Crystal & Space group & System & Method & Electronic DOS in a window of about ±0.2 eV centered on the Fermi energy [states/eV per atom] \\
\hline
tetragonal CoCaSi & P4/nmm & (1 0 0) surface plane, 9.7 Å thin film & r2SCAN meta-GGA & 0.786 \\